Computed values

PBE0-D3(BJ)/SMD//B3LYP-D4 run on the aqueous cleavage of the Si-N bond of SiCl(OH)2-NHSiH3 (a cluster model of nitride with leftover Cl) by F⁻ with NH4⁺, 3 further explicit waters, etchant at 1 mol/L, its parts already together, associative path (remark: this method missed its lab check; ωB97M-V's Si-N barriers are far below those from measured etch rates) finished: activation free energy at 25 °C (largest rise from the reactants or any earlier minimum) = 55.7 kJ/mol, log10 k (Eyring, per bond, k in s⁻¹, 25 °C, 1 M preassociated etchant) = 3.0
LC-ωPBE-D3(BJ)/SMD//B3LYP-D4 run on acid (H3O⁺) hydrolysis of the Ti–O bond of the Ti silicate cluster model Ti(OH)3–OSi(OH)3 in water, 3 extra explicit H2O, [etchant] = 1 M, hydrolysis pathway (remark: this method missed its lab check; the metal has fewer neighbors than in many solids, so may react far more easily than its film; the metal may hold too few waters; ωB97M-V's barriers on metals are below measured ones; forms with a further bridge, which can be much lower, were left out) finished: activation free energy at 25 °C (largest rise from the reactants or any earlier minimum) = 29.0 kJ/mol, log₁₀(k_TST/s⁻¹) per bond (25 °C, [etchant] = 1 M) = 7.7
LC-ωPBE-D3(BJ)/SMD//B3LYP-D4 run on ethylenediamine-mediated hydrolysis of the Si–O linkage in the SiO2 model compound Si(OSiH3)3-OH under aqueous conditions, 3 extra explicit H2O, [etchant] = 1 M, second alternative to the lowest path found, associative (remark: this method missed its lab check) finished: activation free energy at 25 °C (largest rise from the reactants or any earlier minimum) = 63.3 kJ/mol
LC-ωPBE-D3(BJ)/SMD//B3LYP-D4 run on aqueous-phase H2O2 oxidation of the Si(SiH3)F2-SiH3 cluster model of Si at its Si-Si bond, 1 additional explicit water molecule(s), etchant 1 mol/L, stepwise oxidation (remark: this method missed its lab check) finished: activation free energy at 25 °C (largest rise from the reactants or any earlier minimum) = 103.3 kJ/mol, log₁₀(k_TST/s⁻¹) per bond (25 °C, [etchant] = 1 M) = -5.3
DLPNO-CCSD(T)/CBS//B3LYP-D4 plus ωB97M-V/SMD solvation run on the aqueous oxidation of the Si-H bond of Si(OH)3-H by H2O2 with HCl, 3 further explicit waters, etchant at 1 mol/L, its parts already together, multistep oxidation (remark: this method missed its lab check) finished: activation free energy at 25 °C (largest rise from the reactants or any earlier minimum) = 107.3 kJ/mol, log10 k (Eyring, per bond, k in s⁻¹, 25 °C, 1 M preassociated etchant) = -6.0
LC-ωPBE-D3(BJ)/SMD//B3LYP-D4 run on HBr attack on an AlCl2(H2O)-AsH2 cluster representing AlAs with Al–As bond rupture in aqueous medium, 3 extra explicit H2O, [preassociated etchant] = 1 M, direct route, no adduct (remark: this method missed its lab check; another path, with a much lower barrier, may be taken instead; the metal has fewer neighbors than in many solids, so may react far more easily than its film; the metal may hold too few waters; ωB97M-V's barriers on metals are below measured ones) finished: activation free energy at 25 °C (largest rise from the reactants or any earlier minimum) = 48.0 kJ/mol, log10 k (Eyring, per bond, k in s⁻¹, 25 °C, 1 M preassociated etchant) = 4.4
ωB97M-V/SMD//B3LYP-D4 run on the aqueous oxidation of the Cd-Se bond of Cd(OH)(H2O)2-SeH (a cluster model of CdSe) by H2O2, 3 further explicit waters, etchant at 1 mol/L, multistep oxidation (remark: this method missed its lab check; probably too high, as this functional overestimates saddles with a long O-O bond; the metal has fewer neighbors than in many solids, so may react far more easily than its film; the metal may hold too few waters; ωB97M-V's barriers on metals are below measured ones) finished: activation free energy at 25 °C (largest rise from the reactants or any earlier minimum) = 115.5 kJ/mol, log₁₀(k_TST/s⁻¹) per bond (25 °C, [etchant] = 1 M) = -7.4
r2SCAN-D4/SMD//B3LYP-D4 run on H2PO4⁻-mediated cleavage of the Si-O bond of SiF3-OH in water, extra explicit waters: 3, etchant: 1 M, mechanism: associative (remark: this method missed its lab check) finished: activation free energy at 25 °C (largest rise from the reactants or any earlier minimum) = 42.2 kJ/mol, log₁₀(k_TST/s⁻¹) per bond (25 °C, [etchant] = 1 M) = 5.4
DLPNO-CCSD(T)/CBS//B3LYP-D4 plus ωB97M-V/SMD solvation run on the aqueous cleavage of the Si-O bond of Si(OH)F2-OSiH3 (a cluster model of SiO2) by water, 1 further explicit water, in pure water, an alternative to the lowest path found, associative path (remark: this method missed its lab check) finished: activation free energy at 25 °C (largest rise from the reactants or any earlier minimum) = 78.6 kJ/mol
ωB97M-V/C-PCM//B3LYP-D4 run on aqueous-phase H2O2 oxidation of the SiH(SiH3)2-SiH3 cluster model of Si at its Si-Si bond, 1 additional explicit water molecule(s), etchant 1 mol/L, stepwise oxidation (remark: this method missed its lab check) finished: activation free energy at 25 °C (largest rise from the reactants or any earlier minimum) = 151.2 kJ/mol, log₁₀(k_TST/s⁻¹) per bond (25 °C, [etchant] = 1 M) = -13.7
ωB97M-V/C-PCM//B3LYP-D4 run on OH⁻-induced rupture of the Si–Si bond in the model silicon cluster SiF3-SiF3 in water, extra explicit waters: 3, etchant: 1 M, mechanism: associative (remark: this method missed its lab check) finished: activation free energy at 25 °C (largest rise from the reactants or any earlier minimum) = 45.7 kJ/mol, log₁₀(k_TST/s⁻¹) per bond (25 °C, [etchant] = 1 M) = 4.8
DLPNO-CCSD(T)/CBS//B3LYP-D4 plus ωB97M-V/SMD solvation run on the aqueous oxidation of the Si-C bond of Si(OH)F2-CH3 (a cluster model of a low-k organosilicate) by H2O2, 3 further explicit waters, etchant at 1 mol/L, an alternative to the lowest path found, multistep oxidation (remark: this method missed its lab check) finished: activation free energy at 25 °C (largest rise from the reactants or any earlier minimum) = 149.1 kJ/mol
ωB97M-V/C-PCM//B3LYP-D4 run on aqueous Si(SiH3)3–Cl + H3O⁺ acid hydrolysis reaction (Si–Cl cleavage, cluster model of Si following a halogen etch), extra explicit waters: 2, etchant: 1 M, mechanism: associative (remark: this method missed its lab check; rough, as its top isn't a saddle; probably too high, as the hydronium must stay beside the bond) finished: activation free energy at 25 °C (largest rise from the reactants or any earlier minimum) = 95.2 kJ/mol, log₁₀(k_TST/s⁻¹) per bond (25 °C, [etchant] = 1 M) = -3.9
PBE0-D3(BJ)/SMD//B3LYP-D4 run on the aqueous oxidation of the Si-Si bond of SiH2-SiH2 in the ring SiH2(SiH2)5 (a cluster model of amorphous silicon) by H2O2, 3 further explicit waters, etchant at 1 mol/L, multistep oxidation (remark: this method missed its lab check) finished: activation free energy at 25 °C (largest rise from the reactants or any earlier minimum) = 114.6 kJ/mol, log₁₀(k_TST/s⁻¹) per bond (25 °C, [etchant] = 1 M) = -7.3
PBE0-D3(BJ)/SMD//B3LYP-D4 run on aqueous Si-O scission with the H3PO4/H3O⁺ pair as the etchant (SiF3-OSiH3 cluster for SiO2), associative route in 1 M pre-associated etchant with 3 extra explicit solvent waters (remark: this method missed its lab check; rough, as its top isn't a saddle) finished: activation free energy at 25 °C (largest rise from the reactants or any earlier minimum) = 57.8 kJ/mol, log10 k (Eyring, per bond, k in s⁻¹, 25 °C, 1 M preassociated etchant) = 2.7
ωB97M-V/SMD//B3LYP-D4 run on H3PO4 attack on a Ge(OH)3-OGe(OH)3 cluster representing GeO2 with Ge–O bond rupture in aqueous medium, 1 extra explicit H2O, 1 M etchant, associative mechanism (remark: this method missed its lab check) finished: activation free energy at 25 °C (largest rise from the reactants or any earlier minimum) = 40.2 kJ/mol, log₁₀(k_TST/s⁻¹) per bond (25 °C, [etchant] = 1 M) = 5.7, log10 of the dilute-limit bimolecular TST rate constant per bond in M⁻¹ s⁻¹ at 25 °C = 7.1
ωB97M-V/C-PCM//B3LYP-D4 run on the aqueous cleavage of the Si-Si bond of SiH(SiH3)2-SiH3 (a cluster model of silicon) by HF2⁻, 4 further explicit waters, etchant at 1 mol/L, an alternative to the lowest path found, associative path (remark: this method missed its lab check; rough, as a constrained structure stands in for a saddle) finished: activation free energy at 25 °C (largest rise from the reactants or any earlier minimum) = 119.0 kJ/mol
PBE0-D3(BJ)/SMD//B3LYP-D4 run on aqueous cleavage of the Si-Si bond of SiH(OSiH3)(SiH3)-SiH3 (a cluster model of silicon's native oxide) by F⁻ with NH4⁺, associative route in 1 M pre-associated etchant with 3 extra explicit solvent waters (remark: this method missed its lab check) finished: activation free energy at 25 °C (largest rise from the reactants or any earlier minimum) = 81.7 kJ/mol, log10 k (Eyring, per bond, k in s⁻¹, 25 °C, 1 M preassociated etchant) = -1.5
PBE0-D3(BJ)/SMD//B3LYP-D4 run on aqueous oxidation of the Si-B bond of SiF3-BH3⁻ (a cluster model of boron-doped silicon) by peracetic acid, explicit solvation by 3 extra waters, 1 molar etchant, oxidation in more than one elementary step (remark: this method missed its lab check) finished: activation free energy at 25 °C (largest rise from the reactants or any earlier minimum) = 103.0 kJ/mol, log₁₀(k_TST/s⁻¹) per bond (25 °C, [etchant] = 1 M) = -5.3
LC-ωPBE-D3(BJ)/SMD//B3LYP-D4 run on acidic hydrolysis of the Si-Si bond of SiH2F-SiH3 (Si cluster model) by H3O⁺(aq), extra explicit waters: 3, etchant: 1 M, mechanism: associative (remark: this method missed its lab check; probably too high, as the hydronium must stay beside the bond) finished: activation free energy at 25 °C (largest rise from the reactants or any earlier minimum) = 164.0 kJ/mol, log₁₀(k_TST/s⁻¹) per bond (25 °C, [etchant] = 1 M) = -15.9
LC-ωPBE-D3(BJ)/SMD//B3LYP-D4 run on Si-N bond breaking by H2O (H3PO4-assisted, aqueous, Si3N4 cluster model Si(NH2)(OH)2-NHSiH3), extra explicit waters: 3, etchant: 1 M, mechanism: associative (remark: this method missed its lab check; another of the molecules may react from a side branch more easily; ωB97M-V's Si-N barriers are far below those from measured etch rates) finished: activation free energy at 25 °C (largest rise from the reactants or any earlier minimum) = 35.1 kJ/mol, log₁₀(k_TST/s⁻¹) per bond (25 °C, [etchant] = 1 M) = 6.7
LC-ωPBE-D3(BJ)/SMD//B3LYP-D4 run on Si(NH2)(OH)2-NH2 + HO2⁻ (O-O intact) in aqueous solution, Si-N bond cleavage (silicon nitride cluster model), extra explicit waters: 3, etchant: 1 M, mechanism: associative (remark: this method missed its lab check; ωB97M-V's Si-N barriers are far below those from measured etch rates) finished: activation free energy at 25 °C (largest rise from the reactants or any earlier minimum) = 36.1 kJ/mol, log₁₀(k_TST/s⁻¹) per bond (25 °C, [etchant] = 1 M) = 6.5
r2SCAN-D4/SMD//B3LYP-D4 run on aqueous-phase rupture of the Si–O linkage in Si(OSiH3)2(OH)-OH, a cluster mimicking SiO2, by HF2⁻ in the presence of NH4⁺, associative mechanism, not the lowest pathway located, 3 additional explicit waters, preformed etchant complex at 1 mol/L (remark: this method missed its lab check) finished: activation free energy at 25 °C (largest rise from the reactants or any earlier minimum) = 60.3 kJ/mol
ωB97M-V/C-PCM//B3LYP-D4 run on aq. ClO⁻ oxidation of GeH3-SiH3 (Ge-Si bond, cluster model for SiGe), 1 M etchant, 3 extra explicit solvent waters, competing path to the lowest found, oxidation in multiple steps (remark: this method missed its lab check; the vibrations don't confirm a saddle; only the oxidant's O transfer was searched, and its Cl transfer may be much faster; ωB97M-V's barriers for Ge and SiGe are far above those from measured etch rates) finished: activation free energy at 25 °C (largest rise from the reactants or any earlier minimum) = 57.5 kJ/mol